formula & space group & case & theory & remark & result & expt. \\
\hline
Al4HfZr2C6 & R-3m & (0001) surface, 16.3 Å film & HSEsol & - & calculated bandgap energy 0.00 eV & - \\
Y2MnPt3Al4 & C222, #21 & cadmium replacing aluminum (CdAl) (site 2 of 3), 1 in 12 & r2SCAN+rVV10 & doubtful: it includes the strain energy of another functional's geometry & substitution energy 1.52 eV & - \\
HMnCl3 & P-1, #2 & nanosheet, 1 layer & DFT-r2SCAN & not the ground state & largest atomic spin magnetic moment 4.545 μB & - \\
Ti4RhCo & P4/mmm, #123 & neutral rhodium on the cobalt site (RhCo), 24-atom cell & DFT-PBEsol & - & average outward movement of the atoms coordinating the defect site 0.037 Å; maximum change in position of a host atom 0.037 Å & - \\
HfTi2SiO8 & Cmm2, #35 & neutral titanium on the hafnium site (TiHf), 48-atom cell & HLE17 & - & calculated maximum bandgap in the neighbourhood of the Fermi energy 1.882 eV; calculated ε(lowest unoccupied) − ε(highest occupied) 1.882 eV & - \\
Si6CGe5 & C222 & Al substituting for Si (next to 1 C), 1 in 12 & DFT-PBEsol & - & calculated ε(lowest unoccupied) − ε(highest occupied) 0.000 eV & - \\
(100)-oriented rutile CrO2 surface & P42/mnm, #136 & 11.0 Å film & DFT-PBEsol & - & surface energy per unit area 1.14 J/m² & - \\
V6Ge2P & P31m & neutral O interstitial, 27-atom cell, from the pure elements & MS0 & doubtful: it includes the strain energy of another functional's geometry & E_f -2.21 eV & - \\
(100)-oriented BaSrSi surface & Pnma, #62 & 8.4 Å film & DFT (LDA) & - & E_vac − E_VBM 0.91 eV & - \\
BeZn3Te4 & P3m1, #156 & aluminum replacing beryllium (AlBe), 1 in 4 & DFT-r2SCAN & - & substitution energy 0.99 eV & - \\
TaSn2Se6 & - & neutral selenium on the tin site (SeSn) in a sheet, 27-atom cell, from the pure elements & DFT-r2SCAN & - & E_f 2.01 eV & - \\
(311)-oriented fluorite CeO2 surface & - & 9.8 Å film & PBEsol+D3(BJ)+U & doubtful: it includes the strain energy of another functional's geometry & surface energy per unit area 2.22 J/m² & CeO2 (Fm-3m): mean surface energy 1.16 J/m² (surface enthalpy, anhydrous surface, averaged over facets, calorimetry on nanoparticles) \\